First-principles data

compound  space group  system  method  remark  result
Sr2PtZn  Amm2  (010)-oriented surface, film thickness 8.9 Å  r2SCAN  -  specific surface energy 0.64 J/m²
Ca2CoPtN  P4/mmm  -  r2SCAN  doubtful: a missing or small moment may come from starting with too little spin, or none  density of states within about 0.4 eV of the Fermi energy 0.480 states/eV per atom
Mg6AgAl  I4/mmm  (100)-oriented surface, film thickness 11.2 Å  SG4  -  WF 3.69 eV
In2Sn7  P-31m  (10-10)-oriented surface, film thickness 9.8 Å  HSE12s+SOC  doubtful: it includes the strain energy of another functional's geometry  specific surface energy 0.37 J/m²
RbSrSb  P4/nmm  (100)-oriented surface, film thickness 8.4 Å  LDA  -  ionization energy 3.46 eV
PdCuAl2  P4/mmm  neutral vacancy on the Al sublattice, 32-atom cell, chemical potentials of the pure elements  MACE-MPA-0 (machine-learned potential)  -  defect formation energy 1.01 eV
IrAsSe  P2_13  -  PBEsol  -  threshold energy for strong absorption (10 per micrometer) 1.977 eV; optical reflectance for 589 nm light 49.47 %; RI at 589 nm 5.644; extinction coefficient k at 589 nm 0.733; RI at 193 nm 1.837; extinction coefficient k at 193 nm 2.404
epsilon-InSe  P-6m2  Cu substituting for In (site 2 of 2), 1 in 16  r2SCAN+rVV10  -  lattice constant a 4.036 Å; c 16.32 Å; average distance from the dopant site to its 4 nearest neighbors 2.412 Å; ΔV/V (per-atom volumes) -2.265 %
MAX-phase Ti2GaC  -  Cu at the Ti position, 1 of 16 replaced  r2SCAN+SOC  -  density of states within about 0.4 eV of the Fermi energy 0.488 states/eV per atom
HfRuSi  Pnma  (100)-oriented surface, film thickness 6.4 Å  PBEsol  -  specific surface energy 2.84 J/m²
Fe3Co2Ni3  P4mm  -  EAM (force field)  -  elastic modulus C44 109.2 GPa; ν_VRH 0.336; longitudinal sound speed in the polycrystalline material 5.130 km/s; transverse acoustic velocity v_T in polycrystalline form 2.550 km/s; Debye characteristic temperature from elastic data 380.5 K
Hf3Pt2NiAl3  P31m  neutral antisite Ni on the Pt sublattice, 27-atom cell, chemical potentials of the pure elements  r2SCAN  -  defect formation energy 1.39 eV
Hf2IrAl3  R-3m  neutral vacancy on the Ir sublattice, 24-atom cell, chemical potentials of the pure elements  PBEsol  -  defect formation energy 3.48 eV
LaRhCuZn  R3m  -  r2SCAN+SOC  doubtful: it includes the strain energy of another functional's geometry  formation energy -0.47 eV atom⁻¹
Nb3Au2  I4/mmm  W at the Nb position (next to 2 Au and 12 Nb), 16.7% W doping  r2SCAN  -  lattice constant a 3.373 Å; c 15.30 Å; average distance from the dopant site to its 14 nearest neighbors 3.013 Å; ΔV/V (per-atom volumes) -1.572 %
Sc2Pd2Ag  P4/mbm  -  rMS-RPBEl  -  density of states within about 0.4 eV of the Fermi energy 0.668 states/eV per atom
Pd2PtGe2  Cmc2_1  -  HSE06  -  calculated band gap E_g 0.00 eV
Mo3Ir  Pm-3n  Pt at the Ir position, 1 of 8 replaced  r2SCAN  -  lattice constant a 4.969 Å; average distance from the dopant site to its 12 nearest neighbors 2.790 Å; ΔV/V (per-atom volumes) 0.144 %
Mg2YIn3  C2/m  Sn substituting for In (next to 4 In, 4 Mg and 4 Y), 1 in 18  r2SCAN  -  density of states within about 0.4 eV of the Fermi energy 0.372 states/eV per atom
Mg14NbGa  P-6m2  neutral interstitial O, 32-atom cell, chemical potentials of the pure elements  PBEsol  -  defect formation energy -4.46 eV
La3Ti2N6  I4/mmm  -  SevenNet-0 (machine-learned potential)  -  elastic modulus C44 43.57 GPa; ν_VRH 0.338; longitudinal sound speed in the polycrystalline material 5.976 km/s; transverse acoustic velocity v_T in polycrystalline form 2.955 km/s; Debye characteristic temperature from elastic data 403.5 K
InGa3N2Sb2  C2  -  LDA  doubtful: it includes the strain energy of another functional's geometry  formation energy -0.14 eV atom⁻¹
AuAg4Sn  Amm2  (010)-oriented surface, film thickness 9.2 Å  MACE-MPA-0 (machine-learned potential)  -  specific surface energy 0.64 J/m²
anti-rutile Ti2N  -  Cd at the Ti position, 1 of 16 replaced  r2SCAN  -  density of states within about 0.4 eV of the Fermi energy 0.530 states/eV per atom